formula, space group, case, theory, remark, result
tetragonal SrRh₂B₂N, #139, -, TM, -, density of states within about 0.2 eV of the Fermi level 0.256 states/eV per atom
hexagonal SrPdCd₄, #187, -, optB86b-vdW, -, density of states within about 0.2 eV of the Fermi level 0.525 states/eV per atom
hexagonal CrC₂, #181, -, LDA, doubtful, density of states within about 0.2 eV of the Fermi level 0.501 states/eV per atom
tetragonal LaMn₂AlGaSi, #99, -, LDA, -, density of states within about 0.2 eV of the Fermi level 0.742 states/eV per atom; spin polarisation near the Fermi level -62.47 %; largest spin moment on one atom 0.637 μB
rhombohedral NbBSe, #166, "[11̄00] axis strained by +1.5%, remaining dimensions unchanged", v2-sregTM, -, density of states within about 0.2 eV of the Fermi level 0.219 states/eV per atom
orthorhombic barium, #63, -, PBEsol, -, density of states within about 0.2 eV of the Fermi level 1.418 states/eV per atom; mean Fermi velocity 2.980 10⁵ m/s
tetragonal Nb₂MoZn, #123, "[110] axis strained by -2.25%, remaining dimensions unchanged", PBEsol+SOC, -, density of states within about 0.2 eV of the Fermi level 0.492 states/eV per atom
TiAg, Pmma, -1.2% biaxial strain in the (010) plane, LDA, -, density of states within about 0.2 eV of the Fermi level 1.389 states/eV per atom; mean Fermi velocity 2.354 10⁵ m/s; spin polarisation near the Fermi level -6.34 %; largest spin moment on one atom 0.484 μB
rhombohedral SrPtZn₂, #166, -, PBEsol, -, density of states within about 0.2 eV of the Fermi level 0.473 states/eV per atom; mean Fermi velocity 5.991 10⁵ m/s; shear modulus (Hill average) 22.45 GPa; Young's modulus (Hill average) 60.43 GPa; elastic constant C11 152.2 GPa; elastic constant C12 77.54 GPa
monoclinic TiNbMo₂, #6, -, r2SCAN, -, "density of states within about 0.2 eV of the Fermi level 0.993 states/eV per atom; mean Fermi velocity 4.139 10⁵ m/s; Drude plasma energy (mean over directions) 6.273 eV; resistivity times mean free path, ρλ (mean over directions) 6.693 10⁻¹⁶ Ω m²"
tetragonal WIr₂In, #123, -, LDA, -, density of states within about 0.2 eV of the Fermi level 0.423 states/eV per atom; mean Fermi velocity 7.121 10⁵ m/s
cubic HfPd₃, #221, -, WC, -, density of states within about 0.2 eV of the Fermi level 0.250 states/eV per atom; mean Fermi velocity 2.890 10⁵ m/s
trigonal Co₅Pd, #164, at p = 5 GPa, MVS, -, density of states within about 0.2 eV of the Fermi level 0.967 states/eV per atom; spin polarisation near the Fermi level -73.71 %; largest spin moment on one atom 1.954 μB
Sc2HgIn, Fm-3m, -, r2SCAN, -, density of states within about 0.2 eV of the Fermi level 0.868 states/eV per atom; mean Fermi velocity 2.777 10⁵ m/s
trigonal HfNb₂TaN₄, #156, -, r2SCAN, -, density of states within about 0.2 eV of the Fermi level 0.191 states/eV per atom
rhombohedral Hf₂Nb₃Pt, #166, -, r2SCAN+SOC, -, density of states within about 0.2 eV of the Fermi level 0.691 states/eV per atom
CaCuAs, P63/mmc, -, PBEsol, "doubtful: the average over energy may be far from the value at the Fermi level itself, and can even change the other way", density of states within about 0.2 eV of the Fermi level 0.165 states/eV per atom
trigonal TiMnTe₄, #164, strained +1.5% in shear between [112̄0] and [0001], rVV10, -, density of states within about 0.2 eV of the Fermi level 0.628 states/eV per atom; spin polarisation near the Fermi level -13.57 %; largest spin moment on one atom 3.007 μB; energy relative to the unstrained cell 0.269 meV/atom; shear stress 0.206 GPa
Sn3Ge5, Amm2, -, r2SCAN, -, density of states within about 0.2 eV of the Fermi level 0.054 states/eV per atom
tetragonal InPb, #123, at the lattice parameters of InSn, WC, -, density of states within about 0.2 eV of the Fermi level 0.464 states/eV per atom; mean Fermi velocity 11.46 10⁵ m/s
MoAlSi, P3212, -, HISS, -, density of states within about 0.2 eV of the Fermi level 0.407 states/eV per atom
D019 WIr₃, #194, -, r2SCAN+SOC, -, density of states within about 0.2 eV of the Fermi level 0.519 states/eV per atom
tetragonal Zr₂Nb₂Pd, #139, -, HSE06, -, density of states within about 0.2 eV of the Fermi level 0.794 states/eV per atom
ScAgCuSi, F-43m, on the lattice of ScAgCuAl, PBEsol, -, "density of states within about 0.2 eV of the Fermi level 0.327 states/eV per atom; mean Fermi velocity 7.318 10⁵ m/s; Drude plasma energy (mean over directions) 5.449 eV; resistivity times mean free path, ρλ (mean over directions) 12.68 10⁻¹⁶ Ω m²"
hexagonal WFe₅, #189, -, r2SCAN, -, density of states within about 0.2 eV of the Fermi level 1.106 states/eV per atom; shear modulus (Hill average) 160.6 GPa; Young's modulus (Hill average) 411.8 GPa; elastic constant C11 523.9 GPa; elastic constant C12 247.2 GPa; elastic constant C13 171.9 GPa
tetragonal LaAuZn₂Ga, #107, -, r2SCAN+rVV10+SOC, -, density of states within about 0.2 eV of the Fermi level 0.444 states/eV per atom
monoclinic strontium triarsenide, #12, -, r2SCAN+rVV10+SOC, -, density of states within about 0.2 eV of the Fermi level 0.059 states/eV per atom
orthorhombic La₂PdZn, #38, -, LDA, -, density of states within about 0.2 eV of the Fermi level 1.079 states/eV per atom; mean Fermi velocity 2.381 10⁵ m/s
tetragonal NiPdZn₂As₂, #115, uniaxially strained by +1.5% along [100], r2SCAN, -, density of states within about 0.2 eV of the Fermi level 0.317 states/eV per atom
monoclinic Ta₂TiN₃, #8, -, r2SCAN+SOC, -, density of states within about 0.2 eV of the Fermi level 0.544 states/eV per atom
cubic MgNi₂Al, #225, -, MS2, -, density of states within about 0.2 eV of the Fermi level 0.602 states/eV per atom; mean Fermi velocity 5.244 10⁵ m/s
BaAu2GaGe, I-4m2, -1.5% biaxial strain in the (110) plane, PBEsol, -, "density of states within about 0.2 eV of the Fermi level 0.458 states/eV per atom; energy relative to the unstrained cell 2.212 meV/atom; mean in-plane stress, positive in tension -0.988 GPa"